DFT results

Calculations on a Si dangling bond (backed by three Si, a centre of the Pb family) near the interface of SiO2 on Si(110) (0.7 Å into the Si from interface 2, total charge 0, reaction: Si• + H2 → Si-H + H) with HSE06 (remark: one path at one site in one model; the bonds that change differ from those named; the released atom ends up bonded, not free; this method missed its lab check) yield a formation energy of the initial state from the neutral dangling bond and gas-phase H₂ of 0.52 eV, a TS energy referenced to the separated reactants, neutral dangling bond and gas-phase H₂ of 1.49 eV, a final-state energy relative to the isolated neutral dangling bond and gas-phase H₂ of 0.88 eV and a reaction energy ΔE_r with non-interacting reactants and non-interacting products of 1.17 eV.

With HISS, we obtain for a C dangling bond back-bonded to three Si atoms near the interface of SiO₂ on the polar faces of 4H-SiC (model 4) (0.8 Å into the 4H-SiC from interface 2, the C face, (000-1), of 4H-SiC against SiO2, total charge 0, reaction: C• + H2 → C-H + H) (remark: one path at one site in one model; the same calculation in HSE06 missed its lab check) a formation energy of the initial state from the neutral dangling bond and gas-phase H₂ of 0.21 eV, a TS energy referenced to the separated reactants, neutral dangling bond and gas-phase H₂ of 0.71 eV, a final-state energy relative to the isolated neutral dangling bond and gas-phase H₂ of 0.23 eV and a reaction energy ΔE_r with non-interacting reactants and non-interacting products of 0.07 eV.

With HISS, we obtain for an N DB with two Al back bonds and one Ga back bond near the SiO₂/Al₀.₂₅Ga₀.₇₅N interfaces on the polar faces (0.8 Å into the Al0.25Ga0.75N from interface 2, the N face, (000-1), of Al0.25Ga0.75N against SiO2, total charge 0, reaction: N• + H2 → N-H + H) (remark: one path at one site in one model; not checked against measurements) a formation energy of the initial state from the neutral dangling bond and gas-phase H₂ of 0.60 eV, a TS energy referenced to the separated reactants, neutral dangling bond and gas-phase H₂ of 0.77 eV, a final-state energy relative to the isolated neutral dangling bond and gas-phase H₂ of 0.03 eV and a reaction energy ΔE_r with non-interacting reactants and non-interacting products of -0.34 eV.

With r2SCAN+rVV10, we obtain for an N DB with two Ga back bonds and one Al back bond near the Si₃N₄/Al₀.₂₅Ga₀.₇₅N interfaces on the polar faces (0.9 Å into the Al0.25Ga0.75N from interface 2, the N face, (000-1), of Al0.25Ga0.75N against Si3N4, total charge 0, reaction: N• + H2 → N-H + H) (remark: one path at one site in one model; the released atom ends up bonded, not free; not checked against measurements) a formation energy of the initial state from the neutral dangling bond and gas-phase H₂ of -0.01 eV, a TS energy referenced to the separated reactants, neutral dangling bond and gas-phase H₂ of 0.24 eV, a final-state energy relative to the isolated neutral dangling bond and gas-phase H₂ of -0.59 eV and a reaction energy ΔE_r with non-interacting reactants and non-interacting products of -0.18 eV.